According to BLYP, SrCo4P3 in P4/mmm has a formation energy of -0.66 eV per atom. According to DFT (r2SCAN), Ta₂NiAs in P2₁/m, #11 (+2% (100) biaxial strain) has a lattice parameter a of 5.046 Å, a lattice constant b of 3.652 Å, a c of 7.193 Å, a theoretical density of 13.27 g/cm3, a mean nearest-neighbour distance of 2.445 Å and a min. Ta–1NN distance of 2.553 Å. At the hybrid DFT (HSE06) level, TiSSe in Cc, #9 (remark: doubtful: it includes the strain energy of another functional's geometry) shows an E − E(I212121 ordering) of -0.006 meV per atom. At the DFT (r2SCAN) level, Hf₂Zr₂Al₃ in P6/mmm, #191 shows a V/N of 19.4 Å3/atom. At the rVV10 level, Mo₄ReS₉Te in Cm, #8 shows a min. Re–1NN distance of 2.407 Å and a distance from rhenium to the furthest atom in its first coordination sphere of 2.429 Å. At the PBEsol0 level, Cu2MgCl4 in Aem2 shows a theoretical bandgap of 3.52 eV. At the Hartree-Fock level, Li2CrBr4 in C2/m shows a net magnetization of 0.00 μ_B/atom. At the WC level, ordered Sn₀.₆₂₅Si₀.₃₇₅ in P4̄m2, #115 shows a density of electronic states g(E) within roughly 0.2 eV on either side of the Fermi level of 0.139 states/eV per atom, a Voigt–Reuss–Hill shear modulus of 25.13 GPa, a VRH Young's modulus of 65.22 GPa, an elastic modulus C11 of 83.79 GPa, an elastic modulus C12 of 40.06 GPa and an elastic modulus C13 of 40.10 GPa.